First-principles data

We ran optB88-vdW//r2SCAN+rVV10 on the reaction Ru(dmbd)(CO)3 → Ru(dmbd)(CO)2* + CO (Ru(dmbd)(CO)3 = tricarbonyl(2,3-dimethylbutadiene)ruthenium) at a full inhibitor layer of acetylacetone (enol) (bound by Hacac + NH2* → C5H7O2* + NH3; 3.4 per nm²) on a-Si3N4 slab terminated by NH2 (4.3 nm⁻²) and NH (4.3 nm⁻²) (1.16 nm² surface unit cell) (remark: not checked against measurements; a structure isn't fully relaxed; from a constrained structure, not a true saddle; its edge-sharing tetrahedra may be unusually reactive; one patch of a glass that a learned potential made; the slab has a lower form) and found that its transition-state energy (relative to the separated reactants) is 6.94 eV, its activation barrier (from the adsorbed state) is 7.72 eV and its shift of the transition-state energy by the inhibitor (inhibited less uninhibited surface, each at its best site) is 6.19 eV.

We ran optB88-vdW//rev-vdW-DF2 on BH2OC(CH3)(CHC(CH3)(O))/Ru(10-11) (remark: the same calculation in rev-vdW-DF2 missed its lab check on binding energies; some starts fell apart, so it may be short-lived) and found that its harmonic free energy of adsorption at 10 Pa (200 °C) is -1.43 eV, its harmonic free energy of adsorption at 10 Pa (300 °C) is -1.12 eV and its harmonic free energy of adsorption at 10 Pa (400 °C) is -0.82 eV.

We ran transition-state theory on RPBE//r2SCAN+rVV10 on the etch step *MoF2 + *F → MoF3(g) (the Mo is an adatom, and takes F from the terrace) on Mo(110) with 3.6 F per nm² on its terrace (1.12 nm² cell) (remark: not checked against measurements; the products lie above the transition state) and found that its log10 of the rate constant of crossing the barrier in s⁻¹ (25 °C) is -1.0, its log10 of the rate constant of crossing the barrier in s⁻¹ (250 °C) is 5.0 and its log10 of the rate constant of crossing the barrier in s⁻¹ (600 °C) is 8.2.

When a Hg substitutional on Ga in monoclinic IGZO (space group No. 10) (cation-ordered structure, total magnetic moment 1 μB for q = 0 and 0 μB for q = -1) is calculated with DD-r2SCAN + one-dimensional multiphonon theory with HSE06 coupling (remark: such values missed their lab check badly, and real capture can be far faster), the direct multiphonon capture cross-section at 300 K (electron capture at charge 0) is 2.9e-21 cm².